DFT results

Crystal; Symmetry; System; Functional; Remark; Substitution energy [eV]
Bi4Ta2O11; P-1; P substituting for O (site 4 of 11), 1 in 22; hybrid DFT (HSE06); -; 5.5
Ta2Se; P4/nmm; W substituting for Ta (14-fold site), 1 in 16; DFT (r2SCAN); doubtful: it includes the strain energy of another functional's geometry; 0.5
Be2ZnTe3; Cc; silver substituting for zinc (Ag_Zn), 1 out of 6; PET-OMat-S (machine-learned potential); -; 0.9
K2CuVS4; Fddd; arsenic substituting for sulfur (As_S), 1 out of 16; MS-PBEl; doubtful: it includes the strain energy of another functional's geometry; 2.1
InGa7Sb8; Cm; bismuth substituting for antimony (Bi_Sb) (site 8 of 8), 1 out of 24; DFT (r2SCAN); -; 0.5
SrAuAg; Pnma; Ca substituting for Sr, 1 in 8; DFT (PBEsol); -; 0.1
NiIn2Te4; I-4; iron substituting for nickel (Fe_Ni), 1 out of 5; DFT (PBEsol); doubtful: the cells may be in different spin or electronic states, so their differences needn't come from the stated change; 0.4
Y3Ni6Al2; Im-3m; zinc substituting for aluminum (Zn_Al), 1 out of 8; hybrid DFT (HSE06); -; 0.7